Calculated properties

HF2⁻-mediated Si–O bond scission in the SiO2 model cluster Si(OH)3-OSiH3 in water, microsolvated by 2 extra waters, 1 mol/L etchant, associative route | DLPNO-CCSD(T)/CBS//B3LYP-D4 plus ωB97M-V/SMD solvation (remark: this method missed its lab check) | G_rel of the product complex (25 °C, reference: infinitely separated reactants): 5.7 kJ/mol
gaseous MoF3Cl2⁻, triplet, anion of: dichlorotrifluoromolybdenum | ωB97X-D3(BJ) | minimum F atomic spin population (Hirshfeld): 0.05 | maximum Hirshfeld net spin (α − β) at any one fluorine centre: 0.11 | minimum Cl atomic spin population (Hirshfeld): 0.05 | maximum Hirshfeld net spin (α − β) at any one chlorine centre: 0.10
GeSi3 (P-4m2), substitutional vanadium on the Si site, at the 2g position of the ordered alloy, a site surrounded by 2 Si and 2 Ge atoms at 2.38 Å on average | hybrid DFT (HSE06) (remark: this method missed its lab check) | maximum stable charge state: 0.00 e | lowest charge state that is stable: -1 e
amorphous In-Ga-Zn oxide (In:Ga:Zn = 1:2:1), In atom (neighbours O at 2.14, 2.15, 2.26 and 2.26 Å; H at 2.23 Å; nearest metal Zn at 3.02 Å; 1.71 Å from the defect) with the most spin in its sphere at an O vacancy holding one H (charge 0; as H on metal; the missing O was bonded to 2 In, 1 Ga and 1 Zn; nearest metals In at 1.7 Å, Zn at 1.9 Å, Ga at 2.5 Å, In at 2.7 Å and Zn at 3.9 Å) | DFT (r2SCAN) (remark: not checked against measurements; a learned potential made the glass; this method's Ga and In couplings were 30 to 70% too small in two measured radicals; the isotropic part lacks core polarization; this form is never the stable one in HSE06) | a_iso(¹¹⁵In): 2946 MHz | smallest-magnitude principal value of the ¹¹⁵In hyperfine tensor: 2881 MHz | ¹¹⁵In A-tensor principal value (middle by absolute value): 2885 MHz | largest-magnitude principal value of the ¹¹⁵In hyperfine tensor: 3072 MHz